Simulation summary

With r2SCAN+rVV10, we obtain for monoclinic Pd₅B₂ (100) on tetragonal Pt₂Si (112) a work of separation W_sep of 2.93 J m⁻², a shortest interatomic distance across the interface of 2.28 Å and a ΔΦ (Pd₅B₂ relative to Pt₂Si) of -0.50 eV.
Calculations on a film of hexagonal YCuO₂ (11-20) on hexagonal GaN (0001)A with r2SCAN+rVV10 with HSE06 band edges yield a valence-band offset (YCuO₂ minus GaN) of 0.79 eV and a conduction-band offset (YCuO₂ minus GaN) of 1.51 eV.